Computed values

PET-MAD-S 1.6 (machine-learned potential) run on InBAsSb [Pm] (remark: without LO-TO splitting) finished: highest-frequency Γ mode without LO–TO splitting = 542 cm-1
PBE0@PBE run on hexagonal CaHgPbSe3 [P-6] finished: calculated E_g = 1.37 eV
SevenNet-l3i5 (machine-learned potential) run on wurtzite CdS finished: lowest zone-center optical phonon frequency (negative if imaginary) = 40.46 cm-1
PBEsol run on trigonal Cd3MgCo2O6 [P31m] (remark: not the ground state) finished: heat of formation = -1.07 eV atom⁻¹
LDA run on cubic PbGe [F-43m] finished: electronic DOS in a window of about ±0.2 eV centered on the Fermi energy = 0.164 states/eV per atom, Fermi velocity averaged over the Fermi surface = 8.216 10⁵ m/s
PBE0@PBE run on c-HfO2 finished: calculated E_g = 6.36 eV [measured: HfO2 (phase not stated): band gap = 5.6 eV (approximate, gate dielectric)]
HSE06 run on monoclinic HfSSe [P2/m], ε_biax = +2.25% in the (100) plane finished: calculated E_g = 1.26 eV
MACE-MPA-0 (machine-learned potential) run on L12 Ni3Fe [Pm-3m], ε_biax = -1% in the (001) plane finished: E_strain = 2.160 meV atom⁻¹, average in-plane stress (tensile positive) = -3.182 GPa
PBEsol run on orthorhombic Ag2InAl3 [Fmm2] finished: atomic volume = 18.3 Å^3/atom
MACE-MPA-0 (machine-learned potential) run on trigonal Cu2AlGaO4 [P-3m1], ε_biax = -2% in the (0001) plane finished: E_strain = 7.712 meV atom⁻¹, average in-plane stress (tensile positive) = -6.018 GPa
SevenNet-0+D3(BJ) (machine-learned potential) run on orthorhombic SnPb2SiO8 [Cmm2] finished: Hill-averaged shear modulus G_H = 69.58 GPa, Young's modulus E in the Hill approximation = 181.3 GPa, VRH Poisson's ratio = 0.303, polycrystalline longitudinal sound velocity = 5.560 km/s, polycrystalline transverse sound velocity = 2.957 km/s, θ_D from the mean sound velocity = 429.9 K
BLYP run on tetragonal Pb2SSe [P4/mmm] finished: heat of formation = -0.67 eV atom⁻¹
PBE run on tetragonal Al3NP2 [I-4m2] finished: B_0 = 104 GPa
LDA run on Pd [Fm-3m] finished: electronic DOS in a window of about ±0.2 eV centered on the Fermi energy = 2.064 states/eV per atom, Fermi velocity averaged over the Fermi surface = 3.106 10⁵ m/s, Hill-averaged shear modulus G_H = 55.87 GPa, Young's modulus E in the Hill approximation = 155.0 GPa, elastic constant C11 = 271.9 GPa, elastic constant C12 = 206.7 GPa [measured: shear modulus = 43 GPa (polycrystal, 298 K, coarse-grained, ultrasonic), Young's modulus = 117 GPa (fcc), C11 = 227.1 GPa (cubic, single crystal), C12 = 176.04 GPa (single crystal, 300 K)]
r²SCAN+D3(BJ) run on trigonal Hg2Mg4Se3Te3 [P3m1] finished: heat of formation = -0.88 eV atom⁻¹
PBE run on monoclinic Sr2CP2Cl2 [C2/m], ε_biax = -1% in the (001) plane finished: orientationally averaged effective hole mass (harmonic average) = 0.854 m0, E_strain = 0.596 meV atom⁻¹, average in-plane stress (tensile positive) = -0.315 GPa
SevenNet-l3i5 (machine-learned potential) run on TaW3Si8 [Pmmm], +2% biaxial strain in the (001) plane finished: atomic volume = 14.4 Å^3/atom
PBE run on hexagonal RbI [P63/mmc], at 1 GPa, starting from the P63/mmc structure finished: Hill-averaged shear modulus G_H = 4.99 GPa, Young's modulus E in the Hill approximation = 13.39 GPa, elastic constant C11 = 17.00 GPa, elastic constant C12 = 12.11 GPa, elastic constant C13 = 11.22 GPa [measured: RbI (Fm-3m) at ambient pressure: Young's modulus = 13 GPa (polycrystal, 298 K); RbI (NaCl structure, Fm-3m) at ambient pressure: shear modulus = 5.03 GPa (polycrystal, 298 K, Voigt-Reuss-Hill average of single-crystal constants, from single-crystal elastic constants)]
PBEsol run on rhombohedral ZrTiN2 [R-3m], constrained to the ZrMoN2 lattice finished: electronic DOS in a window of about ±0.2 eV centered on the Fermi energy = 0.396 states/eV per atom, Fermi velocity averaged over the Fermi surface = 6.576 10⁵ m/s
MACE-MPA-0 (machine-learned potential) run on tetragonal CoCuAl4 [P4/mmm] finished: atomic volume = 15.5 Å^3/atom
r2SCAN run on HfSnGe4Si2O16 [Cm], -1% biaxial strain in the (100) plane finished: distance from germanium to the furthest atom in its first coordination sphere = 1.921 Å, out-of-plane strain normal to (100) = 0.763 %
PET-OMAD-S+D3(BJ) (machine-learned potential) run on alpha-TiNBr [Pmmn], +1.5% biaxial strain in the (001) plane finished: E_strain = 5.394 meV atom⁻¹, average in-plane stress (tensile positive) = 3.369 GPa
PET-OMat-S (machine-learned potential) run on NiCuSn2 [P-6m2] finished: B_0 = 90 GPa
PBE run on monoclinic HfNbTi2O8 [Pm], +2.4% [100]/[010] shear strain (remark: doubtful) finished: electronic DOS in a window of about ±0.4 eV centered on the Fermi energy = 0.333 states/eV per atom, near-E_F spin polarization = 37.75 %